DFT-PBEsol run on BaMg5Pt2 (Immm), (010) surface, 8.2 Å film finished: E_surf = 0.78 J/m²
DFT-r2SCAN run on (112̄0)-oriented Sn₂Zn₂CaSr surface (No. 156), 9.3 Å thick film (remark: doubtful) finished: E_surf = 0.89 J/m²
DFT-PBEsol run on (010)-oriented Zr₂ScP surface (No. 63), 10.4 Å thick film finished: E_surf = 1.61 J/m²
HISS run on (100)-oriented InCu surface (No. 87), 4.7 Å thick film (remark: doubtful: it includes the strain energy of another functional's geometry) finished: E_surf = 0.82 J/m²
BLYP run on (110)-oriented InTa₃ surface (No. 123), 4.8 Å thick film (remark: doubtful: it includes the strain energy of another functional's geometry) finished: E_surf = 1.26 J/m²
DFT-r2SCAN run on (001)-oriented RhScAs surface (No. 62), 7.5 Å thick film finished: E_surf = 1.72 J/m²
HISS run on (101̄0)-oriented Au₆Ca₂Sb surface (No. 164), 5.5 Å thick film (remark: doubtful: it includes the strain energy of another functional's geometry) finished: E_surf = 0.78 J/m²
DFT-HSE06 run on Sc5Pd4Al (P4/mmm), (110) surface, 4.6 Å film (remark: doubtful: it includes the strain energy of another functional's geometry) finished: E_surf = 1.27 J/m²